First-principles data

r2SCAN+D3(BJ)-ATM gives In3Ga5Te2Se2S4 (P3m1) (remark: doubtful: the cell and its end members may not have kept one structure) an alloy formation enthalpy from the P3m1 parent compounds In₄TeSeS₂ and Ga₄TeSeS₂ of 33.47 meV/atom.